Simulation summary

When ordered Sn0.5Si2.5C [No. 25] (+5.4% shear strain between [010] and [100]) is calculated with SCAN+rVV10, the reflectivity at 589 nm is 59.63 %, the real refractive index (589 nm) is 3.503, the real refractive index (193 nm) is 1.035 and the optical extinction coefficient at a wavelength of 193 nm is 2.641.

When Cs4Au2PBi [No. 38] (on the lattice of Cs4Ag2PBi) is calculated with PBEsol, the theoretical E_g (direct) is 0.978 eV.

When Sc3As2S [No. 164] is calculated with r2SCAN, the E_form is -1.80 eV atom⁻¹.

We ran HSE06 on NaHgS [No. 12] and found that its theoretical VBM–CBM gap is 2.94 eV.